triclinic CaGe2O5 by DFT-r2SCAN -> calculated band gap 3.47 eV
ordered Na0.5Li0.5Ga2 (Immm, orthorhombic) by r2SCAN+rVV10 -> bulk modulus 47 GPa
Hf2MnIr (Amm2), (013) surface by DFT-r2SCAN -> surface energy 1.93 J/m²
MgAl2S4 (R-3m, rhombohedral) by r2SCAN+rVV10 -> bulk modulus 43 GPa
Mn6Pd7Ge5 (Imm2, orthorhombic) by DFT-r2SCAN -> bulk modulus 122 GPa
Ti3CN (P3112) by DFT-r2SCAN -> volume 11.7 Å³ per atom
KNa3GeNb2TeO12 (R3, rhombohedral), He at an interstitial site by DFT-r2SCAN -> binding energy of one added He atom -1.24 eV, volume that one added He atom takes up 4.8 Å³, change of the cell's net moment with one He atom added 0.00 μB
KNa2NbS4 (P-421c, tetragonal) by r2SCAN+rVV10 -> mean electron effective mass 1.32 electron masses
ScGe5(001) slab (Cmcm, orthorhombic) by DFT-r2SCAN -> surface energy 0.82 J/m²
Zr5Al13Ge2 (C2/m) by DFT-r2SCAN -> density 4.55 g/cm³, energy above competing phases 9 meV/atom, cohesive energy 4.65 eV/atom, states at Fermi level 0.24 per eV per atom
Hf2N2Te (I4/mmm, tetragonal) by DFT-PBEsol -> shear modulus 44 GPa, Young's modulus 115 GPa
As4S6 (Fd-3m, cubic) by DFT-HSE06 -> calculated least direct gap 2.97 eV, calculated band gap with spin-orbit coupling 2.95 eV [measured: As4S6 (amorphous): optical gap = 2.3 eV (approximate one-photon absorption edge); As4S6 (phase not stated): smallest direct gap = 2.9 eV (single crystal, 10 K, strong direct-transition edge, optical absorption)]
TiO2 (I4/mmm, tetragonal) by r2SCAN+U -> net magnetic moment 0.00 μB per atom
Cs2Ta2Te3Se3 (C2) by r2SCAN+rVV10 -> volume 33.2 Å³ per atom
HfGaAlSi(111) slab (I-4m2, tetragonal) by DFT-r2SCAN -> surface energy 1.31 J/m²
Bi3Fe5O12 garnet by DFT-r2SCAN -> shear modulus 56 GPa, Young's modulus 147 GPa
beta-HfMo2O8 by DFT-r2SCAN -> shear modulus 48 GPa, Young's modulus 126 GPa
LaNi2SbP(102) slab (P4/nmm, tetragonal), spin-paired calculation by DFT-r2SCAN -> work function 4.00 eV
Ti4AuB7 (P-3m1, trigonal) by DFT-r2SCAN -> calculated band gap 0.00 eV
LaTh (P4/mmm), (001) surface by DFT-r2SCAN (remark: on the La side of (001), next to La) -> barrier to splitting gaseous CH4 in r2SCAN 0.87 eV, barrier to splitting adsorbed CH4 in r2SCAN 0.94 eV, transition-state energy for splitting CH4 in r2SCAN 0.87 eV
Zr29Si8C8N30 (P-3m1), (0001) surface by DFT-r2SCAN -> surface energy 3.27 J/m²
Pt2SbTe3 (P-3m1, trigonal) by DFT-r2SCAN -> formation energy -0.41 eV per atom
ordered In0.5Al0.5Sb0.125As0.875 (P2, monoclinic) by r2SCAN+rVV10 -> density 4.85 g/cm³, energy above competing phases 24 meV/atom, cohesive energy 3.55 eV/atom
Zr6Pb3C4(0001) slab (R3m, rhombohedral) by DFT-r2SCAN -> surface energy 0.27 J/m²